First-principles data

Q: What does r2SCAN+rVV10 give for a free-standing (110) film of 6 cation layers cut from rutile (P42/mnm) TiO2 (2×1 cell, bare, doped with 1 Zn for Ti and 1 O vacancy per 38 Å² cell, dopants in the outermost cation layer) (remark: not checked against measurements)?
A: The mean effective coordination number of Zn is 5.0, the mean bond length of Zn is 2.091 Å, the mean Bader charge of Zn is 1.37 e, the shortest distance from Zn to O vacancy is 4.57 Å and the mean change in the bond vectors far from the dopants is 0.03 Å.